## Rb<sub>2</sub>KTlBr<sub>4</sub> (space group P2/m, monoclinic), Cl dopant on a Br site (Cl<sub>Br</sub>) (next to 2 K, 3 Rb and 1 Tl), 1-in-16 replacement
HSE06 hybrid DFT results
substitution energy: -0.24 eV

## Ti5NbC3N3 (space group P3m1), P substituting for N (site 3 of 3), 1 in 12
r2SCAN meta-GGA results
substitution energy: 3.56 eV

## Co<sub>21</sub>Ga<sub>2</sub>B<sub>6</sub> (space group Fm-3m, cubic), C dopant on a B site (C<sub>B</sub>), 1-in-6 replacement
HSE06 hybrid DFT results
remark: doubtful: it includes the strain energy of another functional's geometry
substitution energy: 0.41 eV

## ordered InP<sub>0.75</sub>Sb<sub>0.25</sub> (space group P1, triclinic), Ge dopant on a Sb site (Ge<sub>Sb</sub>) (site 1 of 2), 1-in-4 replacement
mBEEF results
remark: doubtful: it includes the strain energy of another functional's geometry
substitution energy: 0.63 eV

## hexagonal WSi2 (space group P6222), Pd substituting for Si, 1 in 18
PET-MAD-S 1.6 (machine-learned potential) results
substitution energy: 0.43 eV

## Cd<sub>3</sub>ZnS<sub>2</sub>Se<sub>2</sub> (space group Cmm2, orthorhombic), P dopant on a Se site (P<sub>Se</sub>), 1-in-8 replacement
HSE06 hybrid DFT results
remark: doubtful: it includes the strain energy of another functional's geometry
substitution energy: 2.80 eV

## In<sub>6</sub>NP<sub>3</sub>As<sub>2</sub> (space group Pm, monoclinic), Ge dopant on an In site (Ge<sub>In</sub>) (site 2 of 6), 1-in-12 replacement
r2SCAN+rVV10 results
substitution energy: 0.63 eV

## Co<sub>2</sub>ZrSi<sub>2</sub> (space group I4/mmm, tetragonal), In dopant on a Co site (In<sub>Co</sub>), 1-in-10 replacement
DFT-LDA results
remark: doubtful: it includes the strain energy of another functional's geometry
substitution energy: 3.39 eV

## SrIrZnO5 (space group C2/c), Ga substituting for Zn, 1 in 4
PET-OMat-S (machine-learned potential) results
substitution energy: -1.85 eV

## MoP (space group P3m1, trigonal), In dopant on a Mo site (In<sub>Mo</sub>), 1-in-18 replacement
DFT-LDA results
remark: doubtful: it includes the strain energy of another functional's geometry
substitution energy: 4.47 eV

## Sc<sub>4</sub>BiAsSe<sub>2</sub> (space group P2/m, monoclinic), P dopant on a Se site (P<sub>Se</sub>) (site 2 of 2), 1-in-8 replacement
DFT (PBEsol) results
substitution energy: -0.09 eV

## TiCoSi (space group P-62m, hexagonal), Ag dopant on a Ti site (Ag<sub>Ti</sub>), 1-in-9 replacement
r2SCAN meta-GGA results
substitution energy: 2.87 eV